Calculated properties

DFT (LDA) run on cubic vanadium carbide finished: E_form = -0.54 eV per atom; vs experiment: formation enthalpy -101.9 kJ/mol (NaCl type)
DFT-HSE06 run on MnBi2Te4, 2D sheet finished: IP = 5.15 eV
PET-OMat-S (machine-learned potential) run on Cd5SnS2Se4 (P3m1, no. 156) (remark: without LO-TO splitting) finished: highest-frequency Γ mode without LO–TO splitting = 259 cm⁻¹
DFT-PBEsol run on L10 NiFe (P4/mmm) (remark: without LO-TO splitting) finished: highest-frequency Γ mode without LO–TO splitting = 300 cm⁻¹
DFT-PBE run on HfSi3C4 (P3m1, no. 156) finished: atomic volume = 11.8 A^3/atom
SevenNet-0 (machine-learned potential) run on Ge3TiO8 (Cmmm, no. 65) (remark: doubtful: it relaxed to a cell whose proportions differ from the given one's by over 8%) finished: atomic volume = 11.2 A^3/atom
GW (G0W0@PBE) run on SiZrO4 (I-4m2, no. 119), -3.6% biaxial strain in the (001) plane finished: theoretical direct band gap = 5.176 eV
DFT-PBEsol run on Pb2SeTe (R-3m, no. 166) (remark: without LO-TO splitting) finished: highest-frequency Γ mode without LO–TO splitting = 123 cm⁻¹
DFT-PBEsol run on WMo2Si6 (C222, no. 21) finished: largest Si–ligand distance in the first coordination shell = 2.671 angstrom
DFT-r2SCAN run on TiTaNb2N4 (P3m1) finished: length of lattice vector a = 2.939 angstrom, lattice parameter c = 11.32 angstrom, volumetric mass density = 9.227 g/cm3, ⟨dNN⟩ = 2.202 angstrom
DFT-HSE06 run on Sr2RuHfO6 (P4/mmm, no. 123) finished: net magnetic moment μ = 0.21 μB per atom
LAK run on SnGe (Pmma), -1.6% uniaxial strain along [100] finished: atomic volume = 30.5 A^3/atom
DFT-PBEsol run on Cu8S5Se3 (P3m1) finished: atomic volume = 17.9 A^3/atom
DFT-HSE06 run on Pb3Zr2TiO9 (Pm) finished: theoretical electronic band gap = 3.97 eV
PBE+D3(BJ) run on In3GaSe2S2 (P3m1, no. 156) (remark: doubtful) finished: mean high-frequency relative permittivity = 7.840, directionally averaged long-wavelength refractive index = 2.800
DFT-PBE run on K3RbSeTe4 (Imm2) (remark: doubtful) finished: harmonic mean of the directional hole effective masses = 2.066 m₀